crystal & system & theory & remark & Ni 2p3/2 CLS relative to the substrate component [eV] \\
\hline
bare NiSi(010), in the setting Pnma, whose b is the shortest axis & surface Ni atom (bonded to 5 Si, and to Al of the adsorbate; 0.1 Å below the adsorbate-free surface's top heavy atom) beside intact adsorbed AlMe2Cl, coverage 0.89 per nm² & PBEsol ΔSCF on r2SCAN+rVV10 geometries & its lab check passed, but had no case like this; the thin slab distorts; the surface is metastable, as it has a lower form; at best metastable, as a reacted form is lower & -0.35 \\